We ran LAK on r²SCAN geometries on an O atom (bonded to 2 In and 1 Ga; 2.78 Å from the defect) at an O vacancy holding one H (charge -1; as H on metal; the missing O was bonded to 2 In and 1 Ga; nearest metals Ga at 1.6 Å, In at 2.4 Å, In at 2.5 Å, Ga at 3.2 Å and Ga at 3.4 Å) in amorphous In-Ga mixed oxide with a molar In-to-Ga ratio of 1:2 (remark: such values missed their lab check; a learned potential made the glass; metals trap two of the electrons, and in HSE06 such forms are almost never as stable as charge +1; includes a lasting rearrangement of the glass) and found that its ¹⁷O quadrupolar coupling constant C_Q is 5.09 MHz. When an O atom (bonded to 2 Ga and 1 Zn; 3.57 Å from the defect) at interstitial H (charge -1; as a hydroxyl; nearest metals Ga at 2.3 Å, Ga at 2.4 Å, Ga at 2.4 Å, Zn at 2.7 Å and Ga at 3.1 Å) in amorphous Ga-Zn oxide (Ga:Zn = 5:1) is calculated with r2SCAN (remark: such values missed their lab check; a learned potential made the glass; metals trap two of the electrons; includes a lasting rearrangement of the glass), the ¹⁷O quadrupolar coupling constant C_Q is 6.17 MHz and the quadrupole asymmetry parameter η is 0.21. When an O atom (bonded to 2 In and 2 Zn; 3.32 Å from the defect) at interstitial H (charge +1; as a hydroxyl; nearest metals In at 2.5 Å, Zn at 2.5 Å, Zn at 2.5 Å, Ga at 2.8 Å and Zn at 3.1 Å) in glassy InGaZnO₄ is calculated with r2SCAN (remark: such values missed their lab check; a learned potential made the glass), the ¹⁷O quadrupolar coupling constant C_Q is 0.78 MHz and the quadrupole asymmetry parameter η is 0.54. We ran LAK on r²SCAN geometries on an O atom (bonded to 1 In and 3 Zn; 3.97 Å from the defect) at interstitial H (charge +1; as a hydroxyl; nearest metals Zn at 2.5 Å, Ga at 2.5 Å, Zn at 2.5 Å, In at 2.7 Å and In at 2.7 Å) in non-crystalline In–Ga–Zn oxide with [In]:[Ga]:[Zn] = 2:1:2 (remark: such values missed their lab check; a learned potential made the glass; includes a lasting rearrangement of the glass) and found that its ¹⁷O quadrupolar coupling constant C_Q is 3.09 MHz. We ran r²SCAN with semicore states on an O atom (bonded to 1 In and 2 Ga at 1.83 to 2.24 Å) in non-crystalline In–Ga–Zn oxide with [In]:[Ga]:[Zn] = 2:3:1 (no defects, quench #4) (remark: such values missed their lab check; a learned potential made the glass) and found that its ¹⁷O quadrupolar coupling constant C_Q is 5.03 MHz. We ran r2SCAN on an O atom (bonded to 2 In and 3 Zn; 3.29 Å from the defect) at interstitial H (charge -1; as H on metal; nearest metals In at 1.9 Å, In at 2.0 Å, Zn at 2.8 Å, In at 2.9 Å and Zn at 3.1 Å) in amorphous In-Zn mixed oxide with a molar In-to-Zn ratio of 1:2 (remark: such values missed their lab check; a learned potential made the glass; usually not the lowest form at this charge) and found that its ¹⁷O quadrupolar coupling constant C_Q is -2.87 MHz and its quadrupole asymmetry parameter η is 0.82. We ran r2SCAN on an O atom (bonded to 3 In and 1 Zn; 3.70 Å from the defect) at interstitial H (charge -1; as a hydroxyl; nearest metals Ga at 2.6 Å, In at 2.7 Å, In at 2.7 Å, Zn at 2.8 Å and Zn at 2.8 Å) in non-crystalline In–Ga–Zn oxide with [In]:[Ga]:[Zn] = 3:1:2 (remark: such values missed their lab check; a learned potential made the glass; metals trap two of the electrons, and in HSE06 such forms are almost never as stable as charge +1; includes a lasting rearrangement of the glass) and found that its ¹⁷O quadrupolar coupling constant C_Q is 2.81 MHz and its quadrupole asymmetry parameter η is 0.43. When an O atom (bonded to 3 In; 3.58 Å from the defect) at an O vacancy holding two H (charge +2; as one H on metal and a hydroxyl; the missing O was bonded to 3 In and 1 Zn; nearest metals In at 2.1 Å, In at 2.2 Å, Zn at 2.7 Å, In at 2.7 Å and Zn at 2.9 Å) in amorphous In-Ga-Zn oxide (In:Ga:Zn = 3:1:1) is calculated with LAK on r²SCAN geometries (remark: such values missed their lab check; a learned potential made the glass), the ¹⁷O quadrupolar coupling constant C_Q is 2.14 MHz.